| Formula | Space group | System | Method | Remark | Result |
|---|---|---|---|---|---|
| γ-barium aluminum pentafluoride | No. 4 | (001) surface plane | r2SCAN+rVV10 | - | γ_surf 0.68 J m-2 |
| Sr2ZnSbP | No. 187 | (11-20) surface plane | DFT (r2SCAN) | - | valence band maximum below the vacuum level 3.33 eV |
| perovskite-type ScRh3B | - | - | DFT (r2SCAN) | - | r2SCAN electron-phonon resistivity at 300 K in the lowest-resistivity direction, including any SOC correction 27.97 micro-ohm cm |
| CsSnS3 | No. 2 | - | hybrid DFT (HSE06) | - | average volume per atom 33.2 Å³ per atom |
| Zr4CuAl | P-6m2 | - | DFT (r2SCAN) | - | magnetic moment 0.00 μ_B/atom |
| Co3GaGe2 | No. 191 | - | DFT (r2SCAN) | - | magnetic moment 0.00 μ_B/atom |
| BaZnO2 (barium zinc oxide) | No. 152 | - | DFT (r2SCAN) | - | fully quasi-harmonic mean linear thermal expansivity at T = 300 K computed with r2SCAN 10.2 ppm/K; degree of cancellation of the positive thermal expansivity contribution by negative-γ phonon modes at T = 300 K (r2SCAN meta-GGA) 2 % |
| Cr2TiSe4 | No. 12 | - | DFT (r2SCAN) | - | largest local moment 3.16 Bohr magnetons; net magnetization 0.66 T; absolute DOS spin polarization at EF 100 %; energy advantage of parallel spin alignment over the best alternative arrangement 26 meV per magnetic atom |
| BaSm2O4 | Pnma | - | r2SCANh | - | ρ_calc 7.22 g/cc; formation energy with respect to competing phases -27 meV/atom |
| C11b Hf2Cu | - | (102) surface plane | DFT (r2SCAN) | - | work function φ 3.98 eV |
| MnRh4 | No. 87 | (121) surface plane | DFT (r2SCAN) | - | work function φ 4.88 eV |
| Zr7O11N2 | No. 1 | - | r2SCAN, of the electrons alone, at long wavelengths | - | Δn 0.023; refractive index 2.353 |
| Hf2TiO6 | No. 14 | - | r2SCAN0 | - | average volume per atom 10.9 Å³ per atom |
| VP2O7 | No. 4 | - | r2SCAN+U | the magnetic order is undecided | magnetic moment 0.10 μ_B/atom |
| Sc2Rh3In | P-3m1 | (0001) surface | DFT (r2SCAN) | - | γ_surf 1.94 J m-2 |
| chalcopyrite copper aluminium disulphide | No. 122 | - | Boltzmann equation in r2SCAN | - | coherence fraction κC/(κP + κC) at 300 K from r2SCAN BTE calculations 1.81 %; κL anisotropy (max/min) at 300 K from the r²SCAN phonon BTE 1.03; worst-direction phonon thermal conductivity kph at 300 K (Boltzmann transport, r2SCAN) 6.90 W/(m·K); mean ratio of phonon line width to phonon frequency at 300 K (DFT-BTE, r2SCAN) 2.39 %; orientation-averaged phonon thermal conductivity at 300 K from r²SCAN Boltzmann transport calculations 7.05 W/(m·K) |